DFT results

| crystal | system | functional | remark | result |
|---|---|---|---|---|
| a 2-atom Mn cluster on Pt(111) | lowest flat-lying form | r2SCAN+rVV10 | - | shortest intracluster Mn–Mn distance 3.03 angstrom; closest contact with a surface Pt atom 2.50 angstrom; cluster net charge from Bader analysis 1.63 e; total Hirshfeld spin moment of the cluster 0.0 μ_B; energy to detach the cluster from the support with its shape held frozen (positive if bound) 8.05 eV |
| manganese cluster (n = 6) on a bare WC(0001) substrate with an tungsten-terminated surface | lowest heaped or upright form | r2SCAN+rVV10 | the heaped form may be barely stable, or a saddle | shortest intracluster Mn–Mn distance 2.42 angstrom; closest contact with a surface W atom 2.65 angstrom; cluster net charge from Bader analysis 0.73 e; total Hirshfeld spin moment of the cluster 16.4 μ_B; energy to detach the cluster from the support with its shape held frozen (positive if bound) 12.86 eV |